compound	space group	method	lightness (L*)	CIE 1976 a* coordinate	color parameter b*	C*
ScYS	Pmmn, orthorhombic	r²SCAN	74	1	6	6
Al5Ba	P6/mmm, hexagonal	r²SCAN	85	-1	-5	5
In2Zr5C3	R-3m, rhombohedral	r²SCAN	75	-1	3	3
Ru6V7B8	P6/m, hexagonal	r²SCAN	81	0.00	0.00	0.00